{"formula": "CuMgVO₄(OH)", "sg": "P2₁2₁2₁", "xc": "r2SCAN", "ΔHf [eV atom⁻¹]": -2.0}
{"formula": "ScVCoB₆", "sg": "Pbam", "xc": "r2SCAN", "ΔHf [eV atom⁻¹]": -0.7}